Q: What does r2SCAN+rVV10 give for the (001) surface plane of orthorhombic CoTe3 (cobalt telluride) (space group Pnnm) (non-spin-polarized)?
A: The surface energy σ is 0.52 J/m².

Q: What does RPA on RPBE's orbitals, for r2SCAN+rVV10's lowest face give for CsCl-type MgRh (space group Pm-3m)?
A: The surface energy γ (RPA) is 1.85 J/m².

Task: estimate the DFT (r2SCAN) result for Si39C41 (space group Pm).
Answer: enthalpy of formation -0.25 eV per atom

Q: What does DFT (r2SCAN) give for the (211) surface of Hf3GeO8 (space group P-43m)?
A: The surface energy σ is 1.62 J/m².

Q: What does DFT (r2SCAN) give for the (0001) surface plane of rhombohedral Ca3Hf5Zr2N10 (calcium hafnium zirconium nitride) (space group R-3m)?
A: The surface energy σ is 1.86 J/m².

Q: What does DFT (r2SCAN) give for rhombohedral ZnCd15Se16S16 (space group R3)?
A: The shallow-acceptor binding energy (hydrogenic effective-mass model) is 42.1 meV, the ionisation energy of a hydrogen-like donor is 40.6 meV, the effective Bohr radius of a hydrogenic donor is 11.8 Å and the static permittivity εs in the screened Coulomb potential of a point charge is 15.3.

Task: estimate the DFT (r2SCAN) result for the (321) surface of A15 Nb3Pt (space group Pm-3n).
Answer: surface energy σ 2.58 J/m²

Task: estimate the DFT (r2SCAN) result for the (10-13) surface plane of trigonal Ga2HfSe4 (gallium hafnium selenide) (space group P3m1).
Answer: surface energy σ 0.53 J/m²

Q: What does rev-vdW-DF2 give for trigonal Ta2CTe2 (space group P-3m1)?
A: The net magnetic moment μ is 0.00 Bohr magnetons per atom.

Task: estimate the DFT (r2SCAN) result for cubic Pt-Cd compound PtCd4 (space group Im-3m).
Answer: calculated energy gap 0.00 eV

Task: estimate the r2SCAN+rVV10 result for trigonal K3Na5Ba4O8 (potassium sodium barium oxide) (space group P-3m1).
Answer: volume per atom 18.4 Å³/atom

Task: estimate the r2SCAN+rVV10 result for orthorhombic ordered GeSe0.5S0.5 (space group Pmn2_1).
Answer: volume per atom 22.4 Å³/atom